Calculated properties

crystal & space group & system & theory & remark & result & observed \\
\hline
Cs2HgGeCl6 & Amm2 & +1.5% uniaxial strain along [001] & PBE+D3(BJ) & - & calculated bandgap energy 0.00 eV & - \\
Pb₃C₂Ge & Imm2 & - & optB88-vdW & - & V/N 24.2 A^3/atom & - \\
TaTiN₂ & P4/mmm & - & r2SCAN meta-GGA & - & E_form -1.50 eV per atom & - \\
Zr₃Hf₂O₁₀ & I4/mmm & +2% equibiaxial strain in (001) & GGA-PBE & doubtful & strain-induced change in total energy 15.39 meV/atom & - \\
AlGa₂As₃ & P4̄m2 & +4.5% equibiaxial strain in (110) & PBE+D3(BJ) & doubtful: the gap is so narrow that the bands may be inverted & CBM effective mass 0.03 m₀ & - \\
Al₈In₈Ir₇Cr₆ & Fmm2 & - & GGA-PBE & - & maximum atom-resolved spin moment 2.920 Bohr magnetons & - \\
vacancy-ordered double perovskite cesium chloroplatinate & - & uniaxial [111] strain of +1% & GGA-PBEsol & - & cell parameter a 10.22 Å; ρ 4.196 g/cm³; average distance from each atom to its closest neighbor 2.608 Å; shortest Pt–neighbor distance in the first coordination shell 2.323 Å; longest Pt–neighbour distance in the first coordination sphere 2.323 Å; ⟨ε_⊥⟩ -0.196 % & unstrained Cs2PtCl6 (Fm-3m): density = 4.197 g/cm³; unstrained Cs2PtCl6 (cubic, Fm-3m): a = 10.19 Å (powder X-ray diffraction) \\
hexagonal Sb₄GeTe₇ & P3̄m1 & - & rev-vdW-DF2 & - & E_form -0.12 eV per atom & formation enthalpy = -135.32 kJ/mol (layered tetradymite-like, 298 K, silver-saturated, extrapolated from 455-505 K, EMF of galvanic cells) \\